r²SCAN gives CoNiPd6 (P4/mmm) a volume of 14.1 Å³/atom.